First-principles data

Calculations on H diffusion into the Ru(10-11) surface (initial state: most stable subsurface site down to 2.15 Å, final state: most stable site 2.15–4.3 Å deep, moving atom: the most weakly adsorbed of 7 H per cell (10.6 nm⁻²), others remain adsorbed) with RPBE on rescaled rev-vdW-DF2 geometries (remark: not checked against measurements) yield a ZPE-uncorrected overall barrier of 0.67 eV.
Calculations on a Ta atom (in Cl4Ta; bonded to 4 Cl, and to N of the surface) of the adsorbed product of the step TaCl5 → TaCl4* + Cl* on bare TiN(100) (coverage 0.86 per nm²) with RPBE ΔSCF on r²SCAN+rVV10 geometries (remark: not checked against measurements; the product may have lower forms; less sure for a transition metal in a compound) yield a shift in Ta 4f7/2 core ionisation energy (binding energy plus adsorbate-free surface work function) relative to tantalum attached to 5 Cl in TaCl5 gas of -6.91 eV.
Calculations on the surface reaction MoOCl4_ad → MoCl4_ad + O_ad on Si-terminated Mo3Si(110) in the presence of 7.4 coadsorbed Cl per nm² (slab cell with a surface area of 1.35 nm²) with rev-vdW-DF2 (remark: this method missed its lab check on clean surfaces' barriers; the layer rearranges into a higher form than its reference, and a lower one may exist; any barrier to entering the layer is left out) yield an Ea,app (from the gas-phase reactant) of 0.10 eV.
With LAK on r²SCAN geometries, we obtain for an O atom (bonded to 1 In and 2 Ga; 3.05 Å from the defect) at an O vacancy (charge +2; the missing O was bonded to 2 In and 1 Ga; nearest metals Ga at 2.4 Å, In at 2.4 Å, In at 2.4 Å, Zn at 3.0 Å and In at 3.6 Å) in a-InGaZnO (In:Ga:Zn = 1:2:1) (remark: such values missed their lab check; a learned potential made the glass) an oxygen-17 quadrupolar coupling C_Q of 5.58 MHz.
Calculations on the magnesium–nitrogen complex (MgHf–NO) in monoclinic hafnium dioxide [P21/c] (charge 0, spin 1/2, on the O site with 3 Hf at a mean 2.08 Å, about C1 symmetry, nucleus: N with 1 O at 1.37 Å, 2 Hf at 2.21 to 2.24 Å and 1 Mg at 2.37 Å, part of the defect and with the most spin) with PBEsol on HSE06 geometries yield an isotropic hyperfine parameter A_iso of ¹⁴N of 19.5 MHz, a ¹⁴N anisotropic hyperfine constant b (A∥ = a + 2b) of 32.2 MHz, a ¹⁴N quadrupole coupling constant e²qQ/h of -6.20 MHz and a Voronoi spin population of the atom of 0.631 electrons.
With binary-encounter-Bethe (BEB) theory on Hartree-Fock orbitals with an ωB97M-V threshold, we obtain for gaseous Mg(OH)(dmap) (name: (1-dimethylamino-2-propoxo)(hydroxo)magnesium) (remark: not checked against measurements) a total electron-impact ionization cross section at 70 eV of 20.1 Å², a total electron-impact ionization cross section at 100 eV of 20.0 Å², a total electron-impact ionization cross section at 200 eV of 16.2 Å², a total electron-impact ionization cross section at 500 eV of 9.70 Å² and a total electron-impact ionization cross section at 1000 eV of 5.92 Å².
Calculations on the etch step (*Ge)GeF3 → *GeF + GeF2(g) (GeF2 leaving) on slab of Ge(111) whose top-layer atoms are each capped with one H (A_cell = 1.25 nm²) with HSE06-D3(BJ)//r²SCAN+rVV10 (remark: its k-points omit Γ, so the gap may be too wide) yield a calculated electronic gap of the starting thin slab model, counting surface states of 1.82 eV, an energy of the highest occupied state of the initial slab, referenced to vacuum of -5.75 eV, an E_LUMO − E_vac of the slab before reaction of -3.93 eV, a calculated Eg of the thin slab at the TS, surface states included of 1.58 eV, a calculated E_LUMO − E_HOMO of the reacted thin slab (surface states counted, any gas product removed) of 1.81 eV and a highest occupied energy level of the slab relative to vacuum after the reaction step and removal of any gaseous product of -5.17 eV.
With r²SCAN+rVV10 on r²SCAN geometries, we obtain for brittle cleavage along a (111) sheet of Ta solutes occupying Rh lattice sites in Rh (metallic rhodium) [Fm-3m] (4.0 Ta atoms/nm² (1 per 4 primitive surface cells), charge-neutral supercell, cleaved between atomic layers 2.19 Å apart) (remark: not checked against measurements; r2SCAN probably overstates the clean faces' magnetism) a W_sep(with Ta) − W_sep(pure) per Ta atom for rigid cleavage of 0.57 eV, a critical stress σc for rigid cleavage, estimated at the r²SCAN peak-stress opening of 38.6 GPa and a relative change in peak traction compared with the pure crystal, estimated at the r2SCAN peak opening of 4.1 %.
Calculations on an O vacancy with one H 2.6 Å away (charge 0; as H on metal; the missing O was bonded to 2 In and 1 Ga; the metals nearest to the vacant site are Ga at 1.9 Å, In at 2.3 Å, In at 2.3 Å, Ga at 3.0 Å and In at 3.4 Å) in amorphous In-Ga oxide (In:Ga = 3:1) with HSE06 on r²SCAN geometries (remark: not checked against measurements; a learned potential made the glass; this form is never the stable one in HSE06) yield a root-mean-square width of the entire electron spin resonance spectrum arising from indium, gallium and hydrogen hyperfine interactions of 91.8 mT, a residual In, Ga and H hyperfine-induced ESR width without the dominant nucleus (SD of the full spectrum about its centre) of 26.5 mT and a spin PR (fraction of the ~180-atom supercell) of 0.028.
With LAK on r²SCAN geometries, we obtain for an O atom (bonded to 1 In and 2 Ga; 2.64 Å from the defect) at interstitial H (charge +1; as a hydroxyl; nearest metals Zn at 2.4 Å, Ga at 2.5 Å, Ga at 2.5 Å, In at 2.7 Å and In at 2.8 Å) in a-InGaZnO (In:Ga:Zn = 1:4:1) (remark: such values missed their lab check; a learned potential made the glass) an oxygen-17 quadrupolar coupling C_Q of 5.15 MHz.
With PBEsol on HSE06 geometries, we obtain for Fe on Hf's site in HfZrO4 [Pc] (polar orthorhombic phase, Hf and Zr in alternate (001) planes, charge +1, spin 5/2, about C1 symmetry, nucleus: O with 1 Fe at 1.86 Å and 2 Zr at 2.10 to 2.25 Å, 1.86 Å from the atom with the most spin) (remark: a lower, rearranged state exists; not a gapped ground state in this method) a ¹⁷O Fermi contact term of -5.57 MHz, a ¹⁷O dipolar hyperfine coupling T (A∥ = a_iso + 2T) of 2.33 MHz, an e²qQ/h for ¹⁷O of -4.26 MHz and a Voronoi spin population of the atom of 0.134 electrons.
Calculations on the second transition state in the aqueous oxidation of the Si-Si bond of SiH(OH)2-SiH3 (a cluster model of silicon) by H2O2 with F⁻ (3 further explicit waters, etchant at 1 mol/L, its parts already together, multistep oxidation; at this point: Si-O forms, Si-Si breaks, O-O breaks and 2 H transfers) with ωB97M-V/SMD//B3LYP-D4 yield a Wiberg bond order between the central Si and the leaving Si of 0.68, an intrinsic atomic orbital partial charge on the central silicon atom of 1.34 e and an IAO atomic charge on the departing Si atom of 0.26 e.
Calculations on the reaction WCl5(g) + 5/2 HCHO(g) → W(s) + 5/2 CO(g) + 5 HCl(g), per W atom deposited with RPBE//rev-vdW-DF2 (remark: this method missed its lab check, putting depositions too far uphill) yield a ΔE_elec of reaction of 1.41 eV, a Gibbs free energy of reaction at 200 °C and 1 bar partial pressure of each gas of -1.51 eV, a Gibbs free energy of reaction at 300 °C and 1 bar partial pressure of each gas of -2.03 eV and a Gibbs free energy of reaction at 400 °C and 1 bar partial pressure of each gas of -2.55 eV.
Calculations on a cadmium-on-zinc substitution (CdZn) in wurtzite zinc(II) oxide [P63mc] (charge-neutral) with r²SCAN + T-matrix (remark: not checked against measurements) yield a lowest resonant phonon-scattering frequency, sharp or broad, from the scattering phase shifts of 2.2 THz.
With HISS, we obtain for an interstitial N2 molecule in amorphous In-Ga-Zn oxide (In:Ga:Zn = 3:1:1) (mean over sites beside voids) (remark: a learned potential made the glass; not checked against measurements; a lower hop is often missed; one hop doesn't show how mobile it is) a barrier height of the easiest single hop of N2 to a new site, charge state 0 of 2.29 eV.
Calculations on a chromium-on-aluminum substitution (CrAl) in wurtzite aluminum nitride (charge 0, spin 3/2, about Cs symmetry, nucleus: Al with 4 N at 1.88 to 1.89 Å, 3.05 Å from the atom with the most spin) with PBEsol on HSE06 geometries (remark: the isotropic part lacks core polarization) yield a ²⁷Al Fermi contact coupling A_iso of 6.32 MHz and a ²⁷Al dipolar hyperfine coupling b (A∥ = a_iso + 2b) of 0.77 MHz.
With HSE06 on r²SCAN geometries, we obtain for a Ga atom (bonded to 4 O; 3.41 Å from the defect) at interstitial H (charge -1; as H on metal; nearest metals Ga at 1.6 Å, Ga at 2.5 Å, Zn at 2.7 Å, Ga at 2.8 Å and Zn at 3.0 Å) in amorphous Ga-Zn-O with Ga:Zn = 1:1 (remark: such values missed their lab check; a learned potential made the glass; usually not the lowest form at this charge; includes a lasting rearrangement of the glass) a ⁷¹Ga C_Q of 20.9 MHz.
Calculations on the reactant complex of the gas-phase protolysis Sc(Me-amd)Cp2 + N2H4 → Sc(Me-amd)(NH2NH)Cp + CpH (singlet; Me-amd: N,N'-dimethylacetamidinate) with r²SCAN-D4//ωB97X-D3(BJ) (remark: not checked against measurements) yield an enthalpy relative to the separated reactants at 298 K of -41.3 kJ/mol.
Calculations on a substitutional Tc impurity at the Ga site in gallium nitride (charge +2, spin 1, about C3v symmetry, nucleus: Tc with 4 N at 1.90 to 1.92 Å, part of the defect and with the most spin) with DD-PBE0 on HSE06 geometries (remark: transition-metal guests' couplings missed their lab check; the orbital term is left out, and may be large) yield an A_iso(⁹⁹Tc) of -250 MHz and a ⁹⁹Tc dipolar hyperfine constant b (A∥ = a + 2b) of 10.3 MHz.
Calculations on one impact of a neutral 50 eV Ar atom on bare Cu(111) (incident at 30° from the normal, on a line that passes 0.53 Å from Cu at the top and 1.92 Å from Cu at the top, slab at 0 K, at the moment of the greatest force on the projectile) with r2SCAN meta-GGA (remark: not checked against measurements; one trajectory, not a mean) yield a potential energy relative to the slab at rest and the projectile at infinity of 28.42 eV.
With r2SCAN meta-GGA, we obtain for the selenium–hydrogen complex (Se_Si–H_i) in diamond cubic silicon (ground-state structure at each charge state q) an isotropic elastic dipole in charge state 0 (positive for lattice expansion) of 5.2 eV.
With r²SCAN + T-matrix and Boltzmann transport, we obtain for a nitrogen-on-tellurium substitution (NTe) in ZnTe (zinc telluride) [F-43m] (q = -1, defect density 1×10²⁰ cm⁻³, without phonon-carrier scattering) (remark: this method missed its lab check on dopants that give free carriers) a lattice thermal conductivity at 300 K with defect scattering from the mass difference only of 14.8 W/mK.
With binary-encounter-Bethe (BEB) theory on G0W0 levels//ωB97X-D3(BJ), we obtain for gaseous SeI3 (name: selenium triiodide) (remark: not checked against measurements) an electron energy at which the ionization cross section peaks of 52 eV.
Calculations on the transition state of the gas-phase oxidative addition Cu(acac) + NH3 → CuH(acac)(NH2) (triplet path; acac: acetylacetonate) with ωB97X-D3(BJ) yield a modulus of the imaginary frequency ω‡ of 1634 cm^-1, a q_Hirshfeld (first reactant fragment) of 0.22 e and an integrated spin density on the atoms of reactant 1 of 1.18.
Calculations on the Si-N cleavage reaction in silicon nitride wet etching by aqueous HF2⁻ (model cluster Si(NH2)2(OH)-NHSiH3) (2 added explicit waters, c(etchant) = 1 mol/L, along the associative path) with DLPNO-CCSD(T)/CBS//B3LYP-D4 plus ωB97M-V/SMD solvation (remark: this method missed its lab check) yield a ΔG(INT3, adduct) vs. separated reactants at 25 °C of 33.6 kJ/mol, a G(TS4) − G(separated reactants) for Si–N cleavage with H transfer at 25 °C of 42.4 kJ/mol and a product-complex free energy at 25 °C, referenced to the free reactants of -41.6 kJ/mol.
Calculations on a Ga atom (bonded to 5 O; 2.56 Å from the defect) at an O vacancy with two H 2.1 and 4.1 Å away (charge +2; as one H on metal and a hydroxyl; the missing O was bonded to 1 In and 2 Ga; the metals nearest to the vacant site are Ga at 2.4 Å, In at 2.5 Å, Ga at 2.6 Å, In at 3.2 Å and In at 3.3 Å) in a-InGaZnO (In:Ga:Zn = 3:2:1) with r2SCAN meta-GGA (remark: not checked against measurements; a learned potential made the glass; without the cell's charged background, about 0.2 eV higher per unit of positive charge; with the core hole its sign may differ) yield a Ga 1s binding energy shift without final-state effects, relative to the Ga average in the defect-free film of 0.23 eV and a Ga 1s binding energy shift without final-state effects, relative to the same atom in the absence of the defect of 0.03 eV.
Calculations on the reaction HI* + O* → OH* + I* on Al/Cu-terminated η2-CuAl(001) (axes b < c < a) with rev-vdW-DF2 (remark: this method missed its lab check) yield an activation energy relative to the separately adsorbed reactants of 0.30 eV.
Calculations on C2H4 on Al-terminated ZrAl3(110) with the ZrAl₃-type (D0₂₃) structure with detailed balance with unit sticking on r²SCAN+rVV10//rev-vdW-DF2 (remark: the same calculation in rev-vdW-DF2 missed its lab check on binding energies) yield a log10 k_des (s⁻¹) at 200 °C of 5.6, a log10 k_des (s⁻¹) at 300 °C of 7.5 and a log10 k_des (s⁻¹) at 400 °C of 8.8.
With LAK on r²SCAN geometries, we obtain for an O atom (bonded to 3 In and 1 Ga; 3.38 Å from the defect) at an O vacancy (charge +2; the missing O was bonded to 1 In and 2 Ga; nearest metals Ga at 2.3 Å, Ga at 2.4 Å, In at 2.6 Å, Zn at 2.8 Å and Ga at 3.1 Å) in amorphous In-Ga-Zn oxide (In:Ga:Zn = 2:3:1) (remark: such values missed their lab check; a learned potential made the glass; includes a lasting rearrangement of the glass) an oxygen-17 quadrupolar coupling C_Q of 2.50 MHz.
With HSE06 on r²SCAN geometries, we obtain for an O atom (bonded to 3 Ga; 3.46 Å from the defect) at interstitial H (charge +1; as a hydroxyl; nearest metals Ga at 2.4 Å, Ga at 2.5 Å, Ga at 3.0 Å, Ga at 3.1 Å and Ga at 3.2 Å) in non-crystalline Ga2O3 (remark: such values missed their lab check; a learned potential made the glass) an oxygen-17 quadrupolar coupling C_Q of 5.18 MHz.
With TASK on r²SCAN geometries, we obtain for BP:Si (F-43m, N_Si = 6.7×10²⁰ cm⁻³, 1.56% of P sites) (regularly spaced neutral dopants, constrained to the pristine r2SCAN cell, no SO coupling) (remark: the same calculation in HSE06 missed its lab check) a calculated Eg(charged) − Eg(neutral) for the undoped host with as many holes in jellium of 0.010 eV, a Drude effective mass of the pure host with as many valence-band holes on a homogeneous negative background of 0.354 m_e and a bare plasma energy of the undoped host with the same number of holes in jellium of 1.62 eV.
Calculations on a rhenium-on-aluminum substitution (ReAl) in YAG (yttrium aluminum garnet) (site 16a, first coordination shell 6 × O, average site–O distance 1.92 Å) with HSE06 hybrid DFT yield a nearest-neighbour distance dNN of Re (neighbour: O), charge -2 of 2.11 Å and an off-center displacement of Re (charge state -2) of 0.35 Å.